DFT results

At the r2SCAN+rVV10 level, the calcium niobium oxide CaNb2O4 (space group Pbcm) shows a D_calc of 5.52 g/cm^3, an energy relative to the most stable decomposition products of -78 meV/atom and a cohesive energy Ec of 6.83 eV/atom. At the DFT (r2SCAN) level, Cu2CdSiSe3S (space group Pmn21) shows a D_calc of 5.17 g/cm^3, an energy relative to the most stable decomposition products of 2 meV/atom and a cohesive energy Ec of 3.53 eV/atom. According to DFT (r2SCAN), the scandium sulfide Sc3S4 (space group I4/mmm) has a D_calc of 3.17 g/cm^3, an energy relative to the most stable decomposition products of 49 meV/atom, a cohesive energy Ec of 5.58 eV/atom and a density of states at the Fermi level of 0.26 per eV per atom. At the r2SCAN+U level, the aluminum vanadium oxide Al2VO4 (space group Imma) shows a D_calc of 4.17 g/cm^3 and an energy relative to the most stable decomposition products of 60 meV/atom. At the DFT (r2SCAN) level, the calcium iridium germanide CaIrGe3 (space group I4mm) shows a D_calc of 7.67 g/cm^3, an energy relative to the most stable decomposition products of 1 meV/atom, a cohesive energy Ec of 4.70 eV/atom and a density of states at the Fermi level of 0.32 per eV per atom. According to DFT (r2SCAN), the iridium antimonide IrSb2 (space group P2_1/c) has a D_calc of 10.78 g/cm^3, an energy relative to the most stable decomposition products of -76 meV/atom and a cohesive energy Ec of 4.51 eV/atom. In experiments on it, the density is 10.98 g/cm³ (300 K). At the r2SCAN+rVV10 level, HgAlSbTe (space group R3m) shows a D_calc of 6.26 g/cm^3, an energy relative to the most stable decomposition products of 42 meV/atom and a cohesive energy Ec of 2.66 eV/atom. According to DFT (r2SCAN), Sr3Fe2O7 (space group I4/mmm) has a D_calc of 5.49 g/cm^3, an energy relative to the most stable decomposition products of 0 meV/atom, a cohesive energy Ec of 5.31 eV/atom and a density of states at the Fermi level of 0.12 per eV per atom. According to DFT (r2SCAN), the mercury indium sulfide Hg3In2S6 (space group R3) has a D_calc of 5.85 g/cm^3, an energy relative to the most stable decomposition products of 50 meV/atom and a cohesive energy Ec of 2.61 eV/atom. At the DFT (r2SCAN) level, the scandium carbide Sc2C (space group P-3m1) shows a D_calc of 3.13 g/cm^3, an energy relative to the most stable decomposition products of 26 meV/atom, a cohesive energy Ec of 5.78 eV/atom and a density of states at the Fermi level of 0.44 per eV per atom. According to DFT (r2SCAN), the barium bismuth oxide BaBi2O4 (space group C2/m) has a D_calc of 6.83 g/cm^3. According to r2SCAN+rVV10, the sodium yttrium bromide Na3YBr6 (space group P2_1/c) has a D_calc of 3.69 g/cm^3, an energy relative to the most stable decomposition products of 7 meV/atom and a cohesive energy Ec of 3.59 eV/atom. At the DFT (r2SCAN) level, intermetallic Rh5Ga6 (space group Immm) shows a D_calc of 9.85 g/cm^3, an energy relative to the most stable decomposition products of 10 meV/atom, a cohesive energy Ec of 4.70 eV/atom and a density of states at the Fermi level of 0.30 per eV per atom. At the DFT (r2SCAN) level, intermetallic Nd5Pd2Bi (space group I4/mcm) shows a D_calc of 8.28 g/cm^3 and a density of states at the Fermi level of 0.88 per eV per atom. According to r2SCAN+rVV10, BaLa2PtO5 (space group P4/mbm) has a D_calc of 8.18 g/cm^3, an energy relative to the most stable decomposition products of -48 meV/atom and a cohesive energy Ec of 6.41 eV/atom. According to r2SCAN+rVV10, C5H9ON (space group P2_1/c) has a D_calc of 1.36 g/cm^3, an energy relative to the most stable decomposition products of 107 meV/atom and a cohesive energy Ec of 4.47 eV/atom. According to DFT (PBEsol), LuRuB2 (space group Pnma) has a D_calc of 10.61 g/cm^3, an energy relative to the most stable decomposition products of -22 meV/atom and a density of states at the Fermi level of 0.60 per eV per atom. At the r2SCAN+rVV10 level, Sr2MnAs2 (space group Cmc21) shows a D_calc of 4.59 g/cm^3, an energy relative to the most stable decomposition products of 30 meV/atom and a cohesive energy Ec of 3.85 eV/atom. At the DFT (r2SCAN) level, MnZr27Te26 (space group P-6m2) (no spin) shows a D_calc of 7.42 g/cm^3, a cohesive energy Ec of 4.92 eV/atom and a density of states at the Fermi level of 0.472 per eV per atom. According to r2SCAN+rVV10, the scandium antimonide Sc5Sb2 (space group C2/c) has a D_calc of 4.65 g/cm^3, an energy relative to the most stable decomposition products of 125 meV/atom, a cohesive energy Ec of 4.47 eV/atom and a density of states at the Fermi level of 0.65 per eV per atom. At the DFT (r2SCAN) level, intermetallic Pd4In3 (space group R-3) shows a D_calc of 10.66 g/cm^3, an energy relative to the most stable decomposition products of 21 meV/atom, a cohesive energy Ec of 3.94 eV/atom and a density of states at the Fermi level of 0.37 per eV per atom. At the DFT (r2SCAN) level, intermetallic Y2PtZn (space group P2_1/m) shows a D_calc of 8.04 g/cm^3, an energy relative to the most stable decomposition products of -2 meV/atom, a cohesive energy Ec of 4.73 eV/atom and a density of states at the Fermi level of 0.74 per eV per atom. According to r2SCAN+rVV10, Bi3NbO7 (space group C2221) has a D_calc of 8.54 g/cm^3, an energy relative to the most stable decomposition products of 17 meV/atom and a cohesive energy Ec of 5.01 eV/atom. According to DFT (r2SCAN), the lanthanum scandium molybdenum oxide La35ScMo6O72 (space group P1) has a D_calc of 6.07 g/cm^3, an energy relative to the most stable decomposition products of 17 meV/atom and a cohesive energy Ec of 6.77 eV/atom.